Simulation summary

an Y3MgN(10-10) slab (space group R-3c, rhombohedral) (film 3.9 angstroms in thickness) was studied in HSE06 (remark: doubtful: it includes the strain energy of another functional's geometry), where its surface energy per unit area equals 1.07 J/m^2.
Within HSE12s, the (11-20) surface of CuGeAsS (space group R3m) (3.8 Å film) (remark: doubtful: it includes the strain energy of another functional's geometry) is found to have a surface energy per unit area of 0.46 J/m^2.
Within SevenNet-0 (machine-learned potential), a WTaN(100) slab (space group P4/nmm, tetragonal) (film 4.6 angstroms in thickness) is found to have a surface energy per unit area of 2.81 J/m^2.
Within r²SCAN, a GaPd4Y5(110) slab (space group P4/mmm, tetragonal) (film 4.9 angstroms in thickness) is found to have a surface energy per unit area of 1.08 J/m^2.
an AuYbSb(10-10) slab (space group P6_3mc, hexagonal) (film 4.0 angstroms in thickness) was studied in SevenNet-l3i5 (machine-learned potential), where its surface energy per unit area equals 0.57 J/m^2.
The (100) surface of MoCr4 (space group I4/m) (16.1 Å film) was studied in r²SCAN, where its surface energy per unit area equals 3.46 J/m^2.
an Al3TaTi2(010) slab (space group Cmmm, orthorhombic) (film 17.8 angstroms in thickness) was studied in MS-B86bl (remark: doubtful: it includes the strain energy of another functional's geometry), where its surface energy per unit area equals 1.65 J/m^2.
The (010) surface of HfPtSi2 (space group Pmn21) (17.1 Å film) was studied in r²SCAN, where its surface energy per unit area equals 1.85 J/m^2.
a Cu3Zr(0001) slab (space group P6_3/mmc, hexagonal) (film 10.4 angstroms in thickness) was studied in SevenNet-l3i5 (machine-learned potential), where its surface energy per unit area equals 1.42 J/m^2.
Within SOGGA, a HfGeTe(100) slab (space group P4/nmm, tetragonal) (film 5.8 angstroms in thickness) (remark: doubtful: it includes the strain energy of another functional's geometry) is found to have a surface energy per unit area of 1.54 J/m^2.
a Ni4GdAs2(100) slab (space group P4_2/mnm, tetragonal) (film 3.6 angstroms in thickness) was studied in HSE06 (remark: doubtful: it includes the strain energy of another functional's geometry), where its surface energy per unit area equals 1.33 J/m^2.
a Mo6Ta(100) slab (space group I4/mmm, tetragonal) (film 6.3 angstroms in thickness) was studied in HSE06 (remark: doubtful: it includes the strain energy of another functional's geometry), where its surface energy per unit area equals 3.71 J/m^2.
a SnPdU(10-10) slab (space group P6_3/mmc, hexagonal) (film 17.0 angstroms in thickness) was studied in PBEsol+D3(BJ) (remark: doubtful: it includes the strain energy of another functional's geometry), where its surface energy per unit area equals 2.16 J/m^2.
Within MACE-MPA-0 (machine-learned potential), a TiLu2MgO6(11-20) slab (space group R-3, rhombohedral) (film 10.9 angstroms in thickness) is found to have a surface energy per unit area of 0.98 J/m^2.
Within r²SCAN, an InHgPSe(11-20) slab (space group R3m, rhombohedral) (film 6.3 angstroms in thickness) is found to have a surface energy per unit area of 0.47 J/m^2.
an Al2C(11-20) slab (space group P-3m1, trigonal) (film 7.7 angstroms in thickness) was studied in HSE06 (remark: doubtful: it includes the strain energy of another functional's geometry), where its surface energy per unit area equals 2.07 J/m^2.